DFT results

According to hybrid DFT (HSE06), P(Mo) in 3R-MoS2 in R3m, No. 160 has a nearest-neighbor P-S distance (charge state 0) of 2.18 Å, a magnitude of the P displacement from its lattice site for defect charge 0 of 0.64 Å, a nearest-neighbor P-S distance (charge state -1) of 2.19 Å and a magnitude of the P displacement from its lattice site for defect charge -1 of 0.60 Å.
At the hybrid DFT (HSE06) level, P(Cd) in wurtzite CdS (remark: this charge state isn't settled) shows a nearest-neighbor P-S distance (charge state +3) of 2.08 Å, a magnitude of the P displacement from its lattice site for defect charge +3 of 0.01 Å, a nearest-neighbor P-S distance (charge state +1) of 2.17 Å and a magnitude of the P displacement from its lattice site for defect charge +1 of 0.08 Å.